Simulation summary

According to GGA-PBEsol, Mg3RuPd2Sn3 [P-62m] (remark: doubtful) has an average DOS within approximately ±0.2 eV of the Fermi level of 0.475 states/eV per atom.
According to DFT-LDA, Sn on the P site (site 1 of 3) in Ga4Al2P3As3 [Pm, No. 6] (substitution level 1/6) (remark: doubtful: it includes the strain energy of another functional's geometry) has a substitutional energy of 2.13 eV.
According to HSE06+D3, a nanosheet of LiScI4 [C2/m, No. 12] (thickness of 4 layers) (remark: doubtful) has a me* of 0.73 m_e.
According to WC, a neutral native Sn interstitial in CdSnCl6 [R-3, No. 148] (supercell size: 32 atoms) (remark: doubtful) has a theoretical largest Eg near the Fermi energy of 0.985 eV.
According to r²SCAN, B substituting for Ge in half-Heusler ZrNiGe [F-43m] (1 in 8) has a length of lattice vector a of 5.824 Å, a ⟨dNN⟩ (dopant site, 4-fold coordination) of 2.496 Å and a ΔV/V (per-atom volumes) of -1.655 %.
At the rVV10 level, a nanosheet of Hf3ZrS2Se6 [Pm, No. 6] (thickness of 2 layers) shows a me* of 0.39 m_e.
According to PET-OMAD-S (machine-learned potential), the (10-10) surface of BaMo3Se3 [P63/m] (7.7 Å film) has a surface energy σ of 0.32 J m⁻².
At the WC level, the (110) surface of Ir2AuZn3 [P4/mmm] (6.5 Å film) shows an average DOS within approximately ±0.2 eV of the Fermi level of 0.635 states/eV per atom.